compound  symmetry  case  theory  defect formation energy [eV]
HfTa3V8  P3m1  neutral Ta vacancy (next to 1 Hf, 3 Ta and 12 V), 36-atom cell, μi = μi(pure element)  SevenNet-l3i5 (machine-learned potential)  3.97